Simulation summary

Within HSE06 hybrid DFT, a C self-interstitial in 4H-SiC (4H polytype, charge -1, spin 1/2, about Cs symmetry, nucleus: C with 4 Si at 1.82 to 1.92 Å, 3.7 Å from the atom with the most spin, mean of 2 alike) is found to have a smallest-magnitude principal value of the ¹³C hyperfine tensor of 8.37 MHz, a ¹³C hyperfine tensor eigenvalue with the second-largest absolute value of 8.44 MHz, a principal ¹³C hyperfine coupling constant of largest magnitude of 14.4 MHz and a part of the ¹³C hyperfine constant a_iso due to core-electron spin polarization of -1.58 MHz.